Formula	Symmetry	Functional	Energy of formation [eV per atom]
Nb5ZnSb2	I4/mcm	DFT-r2SCAN	-0.29